First-principles data

ZrTiN [C2/m]
functional: PET-OMat-S (machine-learned potential)
cell volume per atom: 14.5 Å3/atom

BaZrSiO5 [C2/c, No. 15], substitutional Lu on the Ba site, on 1 of 4 sublattice sites
functional: r2SCAN+D3(BJ)-ATM
net magnetic moment of the simulation cell (spin only): 1 μ_B
largest atomic spin magnetic moment: 0.150 μ_B

SrRhO6I [P312, No. 149], (11-20) surface plane, film thickness 10.4 Å
functional: HSE
EA: 4.25 eV

Fe5GaAl2 [I4/mmm, No. 139], neutral Al-site vacancy, 32-atom supercell, referenced to the pure elements
functional: BEEF-vdW
remark: doubtful: it includes the strain energy of another functional's geometry
formation enthalpy: 2.29 eV

CoAuSn4 [P4/mmm, No. 123]
functional: PET-OMat-S (machine-learned potential)
elastic tensor component C44: 12.45 GPa
ν_VRH: 0.376
longitudinal wave speed c_L in a polycrystal: 3.239 km/s
v_t (polycrystal): 1.443 km/s
elastic Debye temperature θ_D: 170.8 K

La2Ni3Au4 [Fmmm, No. 69]
functional: MACE-MPA-0 (machine-learned potential)
formation energy: -0.51 eV atom⁻¹

Mn2Co3Ge [P-3m1], (10-10) surface, 3.5 Å film
functional: r²SCAN
electronic density of states near the Fermi level (within about 0.2 eV): 0.658 states/eV per atom
DOS spin polarization near E_F: -55.71 %
largest atomic spin magnetic moment: 3.967 μ_B

Pb2OClI [C2/m], N substituting for O, 1 in 6
functional: SevenNet-0 (machine-learned potential)
energy of substitution: 3.84 eV

TiAu8 [I4/mmm, No. 139], substitutional Pd on the Au site (next to 11 Au and 1 Ti), on 1 of 24 sublattice sites
functional: r2SCAN+SOC
electronic density of states near the Fermi level (within about 0.4 eV): 0.661 states/eV per atom

Ta3Sn [P4/mmm, No. 123]
functional: rVV10
electronic density of states near the Fermi level (within about 0.4 eV): 0.709 states/eV per atom

RuRh3 [Pm-3m], (311) surface, 9.1 Å film
functional: r2SCAN+SOC
electronic density of states near the Fermi level (within about 0.2 eV): 1.474 states/eV per atom

ScAuGa [P6_3/mmc, No. 194], (11-20) surface plane, film thickness 6.6 Å
functional: HSE
computed E_g: 0.00 eV

BiTeO4 [Cc, No. 9], neutral O-site vacancy (site 8 of 8), 24-atom supercell, referenced to the pure elements
functional: HSE
remark: doubtful: it includes the strain energy of another functional's geometry
formation enthalpy: 1.81 eV

Pt5AlSi [P4/mmm, No. 123]
functional: r²SCAN
a-axis length: 3.909 Å
lattice constant c: 6.899 Å

MgAgBi [F-43m], (110) surface, 21.1 Å film
functional: GGA-PBEsol
electronic density of states near the Fermi level (within about 0.2 eV): 0.211 states/eV per atom

Li2BiSbTe4 [P2/m, No. 10], neutral Sb-on-Te antisite defect (next to 2 Bi, 3 Li and 1 Sb), 32-atom supercell, referenced to the pure elements
functional: optB88-vdW
remark: doubtful: it includes the strain energy of another functional's geometry
formation enthalpy: 0.97 eV